Computed values

formula, symmetry, case, functional, remark, result
CaSiP2, P41212, Bi on Si's site, "the study of a defect (r2SCAN, against HSE06's band edges)", -, "defect's formation energy in mid-gap, under the growth that favours it 1.59 eV"
Ti3Hf2Ge4, "P2_1/c, no. 14", (102) surface, r²SCAN, "on (102), O next to Hf and Ti, H to Ge and Hf", barrier to splitting adsorbed H2O in r2SCAN 0.32 eV; transition-state energy for splitting H2O in r2SCAN -0.761 eV
CuFeSe2, P-42m, (111) surface, r²SCAN, may be polar, surface energy 0.58 J/m²
FeHfP, "Pnma, no. 62", -, r2SCAN+rVV10, -, magnetic moment 0.00 μB per atom